Simulation summary

Q: What does rVV10 give for F$_{2}$N$_{2}$O$_{6}$Zr (space group P$\bar{3}$m1, No. 164)?
A: The mean electron effective mass is 0.86 m_e.

Task: estimate the DFT-PBEsol result for SrBe2P2 (space group P-3m1) (remark: doubtful).
Answer: mean electron effective mass 0.41 m_e

Task: estimate the DFT-PBEsol result for BaBr$_{2}$Ca$_{2}$I$_{4}$ (space group C2, No. 5) (remark: doubtful).
Answer: mean electron effective mass 0.74 m_e

Q: What does DFT-r2SCAN give for I$_{3}$Li$_{7}$O$_{2}$ (space group I4/mmm, No. 139)?
A: The mean electron effective mass is 0.80 m_e.

Q: What does HSE06+D3(BJ) give for InO$_{3}$Sn (space group P$\bar{3}$1m, No. 162)?
A: The mean electron effective mass is 0.25 m_e.

Task: estimate the DFT-PBEsol result for KSSeY (space group R3m, No. 160).
Answer: mean electron effective mass 0.53 m_e

Q: What does PBEsol+U+D3(BJ)-ATM give for Ga$_{2}$Se$_{2}$Te$_{2}$Zn (space group C2, No. 5)?
A: The mean electron effective mass is 0.19 m_e.

Task: estimate the DFT-PBEsol result for Rb2Mg2AsSb (space group P4mm).
Answer: mean electron effective mass 0.14 m_e

Q: What does DFT-PBEsol give for Hg$_{2}$MgSe$_{3}$ (space group Cmc2$_{1}$, No. 36) (remark: doubtful: the gap is so narrow that the bands may be inverted)?
A: The mean electron effective mass is 0.03 m_e.

Task: estimate the DFT-r2SCAN result for CdO$_{3}$Pb (space group R$\bar{3}$, No. 148) (remark: doubtful: the gap is so narrow that the bands may be inverted).
Answer: mean electron effective mass 0.12 m_e

Task: estimate the MGGAC result for Al$_{3}$AsP$_{2}$ (space group Imm2, No. 44) (remark: doubtful).
Answer: mean electron effective mass 0.33 m_e

Task: estimate the vdW-DF2 result for ClHOTh (space group R$\bar{3}$m, No. 166) (remark: doubtful).
Answer: mean electron effective mass 4.37 m_e

Task: estimate the DFT-r2SCAN result for Mg2Zn2STeSe2 (space group Pmm2).
Answer: mean electron effective mass 0.18 m_e

Q: What does DFT-PBEsol give for PbS$_{2}$Zn (space group Pmn2$_{1}$, No. 31)?
A: The mean electron effective mass is 0.39 m_e.

Task: estimate the AM05 result for HgSiF6 (space group R-3).
Answer: mean electron effective mass 0.62 m_e

Task: estimate the TM result for Ag$_{2}$Cl$_{6}$RbY (space group R$\bar{3}$, No. 148).
Answer: mean electron effective mass 0.47 m_e

Task: estimate the DFT-PBEsol result for Be$_{3}$Hg$_{2}$S$_{6}$Zn (space group P3m1, No. 156).
Answer: mean electron effective mass 0.18 m_e

Task: estimate the DFT-PBEsol result for Al$_{2}$As$_{2}$InP (space group Cm, No. 8).
Answer: mean electron effective mass 0.33 m_e

Q: What does DFT-PBEsol give for Cs$_{2}$Sb$_{2}$Sn (space group Ibam, No. 72)?
A: The mean electron effective mass is 0.91 m_e.

Task: estimate the DFT-PBEsol result for Ba2AlTaO6 (space group P4/mmm) (remark: doubtful).
Answer: mean electron effective mass 0.41 m_e

Task: estimate the DFT-r2SCAN result for Pb$_{4}$S$_{2}$Se$_{3}$Sn (space group Imm2, No. 44) (remark: doubtful).
Answer: mean electron effective mass 0.14 m_e

Task: estimate the TASK result for As$_{2}$Ca$_{2}$CsK (space group P4mm, No. 99).
Answer: mean electron effective mass 0.87 m_e

Q: What does DFT-HSE06 give for CoGa2Se4 (space group I-42m) (remark: doubtful)?
A: The mean electron effective mass is 0.27 m_e.

Q: What does PBEsol+D3 give for Ag3SF (space group R3)?
A: The mean electron effective mass is 0.48 m_e.

Task: estimate the PBEsol+D3(BJ) result for Cd$_{4}$S$_{2}$SnTe$_{3}$ (space group R3m, No. 160).
Answer: mean electron effective mass 0.14 m_e

Q: What does DFT-r2SCAN give for CaCl$_{6}$Cs$_{2}$Sr (space group Fm$\bar{3}$m, No. 225)?
A: The mean electron effective mass is 0.41 m_e.

Task: estimate the r2SCAN+D3(BJ) result for Ga$_{2}$GeS (space group I$\bar{4}$2d, No. 122).
Answer: mean electron effective mass 0.09 m_e

Q: What does DFT (LDA) give for AsMg$_{2}$N$_{3}$ (space group Cmc2$_{1}$, No. 36)?
A: The mean electron effective mass is 0.29 m_e.

Task: estimate the r2SCAN+D3(BJ)-ATM result for BrI$_{3}$Nb$_{2}$O$_{2}$ (space group P1, No. 1) (remark: doubtful).
Answer: mean electron effective mass 0.95 m_e

Task: estimate the DFT-PBEsol result for InKNbTe$_{4}$Tl (space group I222, No. 23).
Answer: mean electron effective mass 0.77 m_e

Task: estimate the DFT-r2SCAN result for B$_{3}$GaO$_{12}$Sc$_{4}$ (space group P$\bar{1}$, No. 2).
Answer: mean electron effective mass 0.65 m_e

Q: What does DFT-r2SCAN give for YInGaAlSb4 (space group Pm)?
A: The mean electron effective mass is 0.11 m_e.